scalar-relativistic CCSD(T) gives the P–Sn pair (neutral atoms, isolated) (lowest electronic state found, relative to the separate atoms) (remark: not checked against measurements) an interaction potential at an internuclear distance of 2 Å of -1.691 eV and an interaction potential at an internuclear distance of 2.2 Å of -2.451 eV. scalar-relativistic r²SCAN gives the Ni–Sn pair (neutral atoms, isolated) (lowest electronic state found, relative to the separate atoms) (remark: not checked against measurements) an interaction potential at an internuclear distance of 0.7 Å of 643.5 eV, an interaction potential at an internuclear distance of 0.8 Å of 393.5 eV, an interaction potential at an internuclear distance of 0.9 Å of 247.6 eV, an interaction potential at an internuclear distance of 1 Å of 156.4 eV, an interaction potential at an internuclear distance of 1.1 Å of 97.45 eV and an interaction potential at an internuclear distance of 1.2 Å of 60.48 eV. scalar-relativistic ωB97M-V predicts that the Y–I pair (neutral atoms, isolated) (lowest electronic state found, relative to the separate atoms) (remark: not checked against measurements) has an interaction potential at an internuclear distance of 2.4 Å of -2.910 eV. scalar-relativistic PBE0 gives the Al–P pair (neutral atoms, isolated) (lowest electronic state found, relative to the separate atoms) (remark: not checked against measurements) an interaction potential at an internuclear distance of 0.125 Å of 9977.2 eV, an interaction potential at an internuclear distance of 0.15 Å of 7339.7 eV, an interaction potential at an internuclear distance of 0.2 Å of 4298.1 eV, an interaction potential at an internuclear distance of 0.25 Å of 2700.8 eV, an interaction potential at an internuclear distance of 0.3 Å of 1804.6 eV and an interaction potential at an internuclear distance of 0.35 Å of 1276.0 eV. scalar-relativistic LDA predicts that an isolated pair of neutral Li and Tc atoms (lowest electronic state found, relative to the separate atoms) (remark: not checked against measurements) has an interaction potential at an internuclear distance of 1.4 Å of 2.777 eV, an interaction potential at an internuclear distance of 1.5 Å of 1.656 eV, an interaction potential at an internuclear distance of 1.6 Å of 0.706 eV, an interaction potential at an internuclear distance of 1.8 Å of -0.304 eV, an interaction potential at an internuclear distance of 2 Å of -1.097 eV and an interaction potential at an internuclear distance of 2.2 Å of -1.555 eV. scalar-relativistic Hartree-Fock predicts that the Mn–Sb pair (neutral atoms, isolated) (lowest electronic state found, relative to the separate atoms) (remark: not checked against measurements) has an interaction potential at an internuclear distance of 2.2 Å of 1.807 eV and an interaction potential at an internuclear distance of 2.4 Å of 0.499 eV. scalar-relativistic ωB97M-V predicts that the B–Cr pair (neutral atoms, isolated) (lowest electronic state found, relative to the separate atoms) (remark: not checked against measurements) has an interaction potential at an internuclear distance of 0.1 Å of 8768.3 eV, an interaction potential at an internuclear distance of 0.125 Å of 6149.5 eV, an interaction potential at an internuclear distance of 0.15 Å of 4525.5 eV, an interaction potential at an internuclear distance of 0.2 Å of 2650.2 eV, an interaction potential at an internuclear distance of 0.25 Å of 1651.1 eV and an interaction potential at an internuclear distance of 0.3 Å of 1082.0 eV. scalar-relativistic ωB97M-V gives an isolated pair of neutral Al and Fe atoms (lowest electronic state found, relative to the separate atoms) (remark: not checked against measurements) an interaction potential at an internuclear distance of 0.45 Å of 927.4 eV, an interaction potential at an internuclear distance of 0.5 Å of 683.8 eV, an interaction potential at an internuclear distance of 0.6 Å of 398.2 eV, an interaction potential at an internuclear distance of 0.7 Å of 246.6 eV, an interaction potential at an internuclear distance of 0.8 Å of 152.7 eV and an interaction potential at an internuclear distance of 0.9 Å of 92.57 eV. scalar-relativistic PBE0 predicts that an isolated pair of neutral K and Tl atoms (lowest electronic state found, relative to the separate atoms) (remark: not checked against measurements; lacks spin-orbit coupling, which matters here) has an interaction potential at an internuclear distance of 1.6 Å of 19.59 eV, an interaction potential at an internuclear distance of 1.8 Å of 9.989 eV, an interaction potential at an internuclear distance of 2 Å of 5.106 eV, an interaction potential at an internuclear distance of 2.2 Å of 2.546 eV, an interaction potential at an internuclear distance of 2.4 Å of 1.203 eV and an interaction potential at an internuclear distance of 2.6 Å of 0.526 eV. scalar-relativistic r²SCAN predicts that the Sr–Re pair (neutral atoms, isolated) (lowest electronic state found, relative to the separate atoms) (remark: not checked against measurements) has an interaction potential at an internuclear distance of 0.8 Å of 596.9 eV, an interaction potential at an internuclear distance of 0.9 Å of 366.3 eV and an interaction potential at an internuclear distance of 1 Å of 227.7 eV. scalar-relativistic CCSD(T) predicts that the Na–Au pair (neutral atoms, isolated) (lowest electronic state found, relative to the separate atoms) (remark: not checked against measurements) has an interaction potential at an internuclear distance of 1.1 Å of 69.27 eV, an interaction potential at an internuclear distance of 1.2 Å of 44.64 eV, an interaction potential at an internuclear distance of 1.4 Å of 18.04 eV, an interaction potential at an internuclear distance of 1.5 Å of 11.19 eV, an interaction potential at an internuclear distance of 1.6 Å of 6.638 eV and an interaction potential at an internuclear distance of 1.8 Å of 1.491 eV. scalar-relativistic LDA predicts that the H–I pair (neutral atoms, isolated) (lowest electronic state found, relative to the separate atoms) (remark: not checked against measurements) has an interaction potential at an internuclear distance of 1.2 Å of -0.585 eV and an interaction potential at an internuclear distance of 1.3 Å of -2.347 eV. scalar-relativistic LDA predicts that the Ir–Pb pair (neutral atoms, isolated) (lowest electronic state found, relative to the separate atoms) (remark: not checked against measurements; lacks spin-orbit coupling, which matters here) has an interaction potential at an internuclear distance of 1.2 Å of 150.6 eV, an interaction potential at an internuclear distance of 1.3 Å of 96.51 eV, an interaction potential at an internuclear distance of 1.4 Å of 61.32 eV, an interaction potential at an internuclear distance of 1.5 Å of 37.71 eV, an interaction potential at an internuclear distance of 1.6 Å of 22.29 eV and an interaction potential at an internuclear distance of 1.8 Å of 5.710 eV. scalar-relativistic PBE0 gives the Mn–Te pair (neutral atoms, isolated) (lowest electronic state found, relative to the separate atoms) (remark: not checked against measurements) an interaction potential at an internuclear distance of 0.3 Å of 8208.4 eV, an interaction potential at an internuclear distance of 0.35 Å of 5545.8 eV, an interaction potential at an internuclear distance of 0.4 Å of 3889.6 eV, an interaction potential at an internuclear distance of 0.45 Å of 2813.7 eV, an interaction potential at an internuclear distance of 0.5 Å of 2045.1 eV and an interaction potential at an internuclear distance of 0.6 Å of 1098.4 eV. scalar-relativistic ωB97M-V gives the Ca–Pb pair (neutral atoms, isolated) (lowest electronic state found, relative to the separate atoms) (remark: not checked against measurements) an interaction potential at an internuclear distance of 0.3 Å of 9348.3 eV, an interaction potential at an internuclear distance of 0.35 Å of 6293.7 eV, an interaction potential at an internuclear distance of 0.4 Å of 4345.9 eV, an interaction potential at an internuclear distance of 0.45 Å of 3082.7 eV, an interaction potential at an internuclear distance of 0.5 Å of 2252.9 eV and an interaction potential at an internuclear distance of 0.6 Å of 1283.3 eV. scalar-relativistic Hartree-Fock predicts that an isolated pair of neutral Ge and Ag atoms (lowest electronic state found, relative to the separate atoms) (remark: not checked against measurements) has an interaction potential at an internuclear distance of 2.2 Å of 0.073 eV. scalar-relativistic ωB97M-V predicts that the Ne–Cs pair (neutral atoms, isolated) (lowest electronic state found, relative to the separate atoms) (remark: not checked against measurements; the basis may hold a barely bound electron too tightly) has an interaction potential at an internuclear distance of 0.35 Å of 2779.2 eV. scalar-relativistic ωB97M-V gives the V–Os pair (neutral atoms, isolated) (lowest electronic state found, relative to the separate atoms) (remark: not checked against measurements) an interaction potential at an internuclear distance of 0.3 Å of 9725.9 eV, an interaction potential at an internuclear distance of 0.35 Å of 6488.6 eV, an interaction potential at an internuclear distance of 0.4 Å of 4422.3 eV, an interaction potential at an internuclear distance of 0.45 Å of 3089.6 eV, an interaction potential at an internuclear distance of 0.5 Å of 2218.0 eV and an interaction potential at an internuclear distance of 0.6 Å of 1211.7 eV. scalar-relativistic PBE0 gives the Na–Cr pair (neutral atoms, isolated) (lowest electronic state found, relative to the separate atoms) (remark: not checked against measurements) an interaction potential at an internuclear distance of 1.6 Å of 5.101 eV, an interaction potential at an internuclear distance of 1.8 Å of 2.423 eV, an interaction potential at an internuclear distance of 2 Å of 1.008 eV, an interaction potential at an internuclear distance of 2.2 Å of 0.204 eV, an interaction potential at an internuclear distance of 2.4 Å of -0.252 eV and an interaction potential at an internuclear distance of 2.6 Å of -0.491 eV. scalar-relativistic PBE0 predicts that the Zn–W pair (neutral atoms, isolated) (lowest electronic state found, relative to the separate atoms) (remark: not checked against measurements; lacks spin-orbit coupling, which matters here) has an interaction potential at an internuclear distance of 1 Å of 161.4 eV, an interaction potential at an internuclear distance of 1.1 Å of 101.8 eV, an interaction potential at an internuclear distance of 1.2 Å of 65.06 eV, an interaction potential at an internuclear distance of 1.3 Å of 42.34 eV, an interaction potential at an internuclear distance of 1.4 Å of 28.02 eV and an interaction potential at an internuclear distance of 1.5 Å of 18.73 eV. scalar-relativistic ωB97M-V predicts that the Zn–As pair (neutral atoms, isolated) (lowest electronic state found, relative to the separate atoms) (remark: not checked against measurements) has an interaction potential at an internuclear distance of 1.2 Å of 40.67 eV, an interaction potential at an internuclear distance of 1.3 Å of 26.09 eV, an interaction potential at an internuclear distance of 1.4 Å of 16.76 eV, an interaction potential at an internuclear distance of 1.5 Å of 10.67 eV, an interaction potential at an internuclear distance of 1.6 Å of 6.681 eV and an interaction potential at an internuclear distance of 1.8 Å of 2.387 eV. scalar-relativistic LDA predicts that an isolated pair of neutral As and Pd atoms (lowest electronic state found, relative to the separate atoms) (remark: not checked against measurements) has an interaction potential at an internuclear distance of 0.7 Å of 699.9 eV, an interaction potential at an internuclear distance of 0.8 Å of 429.7 eV, an interaction potential at an internuclear distance of 0.9 Å of 268.7 eV, an interaction potential at an internuclear distance of 1 Å of 166.5 eV, an interaction potential at an internuclear distance of 1.1 Å of 101.3 eV and an interaction potential at an internuclear distance of 1.2 Å of 61.24 eV. scalar-relativistic LDA gives the Ag–Hf pair (neutral atoms, isolated) (lowest electronic state found, relative to the separate atoms) (remark: not checked against measurements; lacks spin-orbit coupling, which matters here) an interaction potential at an internuclear distance of 1.8 Å of 4.422 eV, an interaction potential at an internuclear distance of 2 Å of 0.368 eV, an interaction potential at an internuclear distance of 2.2 Å of -1.385 eV and an interaction potential at an internuclear distance of 2.4 Å of -2.044 eV. scalar-relativistic ωB97M-V gives the C–Pd pair (neutral atoms, isolated) (lowest electronic state found, relative to the separate atoms) (remark: not checked against measurements) an interaction potential at an internuclear distance of 1 Å of 29.61 eV, an interaction potential at an internuclear distance of 1.1 Å of 15.43 eV, an interaction potential at an internuclear distance of 1.2 Å of 7.196 eV, an interaction potential at an internuclear distance of 1.3 Å of 2.404 eV, an interaction potential at an internuclear distance of 1.4 Å of -0.320 eV and an interaction potential at an internuclear distance of 1.5 Å of -1.778 eV.